* amorphous SiO₂ with a surface OH density of 4.1 nm⁻², etch step (*O)SiCl3 + HCl(g) + H2O(g) → *OH + H2O(g) + SiCl4(g) (HCl breaking the last Si-O back bond, with H2O as the proton's relay; once the site has reacted with 2 HCl), 1.45 nm² slab cell, reaction at the Si with starting bonds of 1.61 Å to O and 2.01, 2.03 and 2.04 Å to Cl, of which the 1.61 Å one is cleaved: rev-vdW-DF2//r2SCAN+rVV10 (remark: not checked against measurements; a proton is already shared or passed in the adsorbed state; one patch of a glass that a learned potential made; one site of one small amorphous model; the surface is metastable, as it has a lower form) energy change on co-adsorbing the two unreacted molecules (negative means bound) -1.10 eV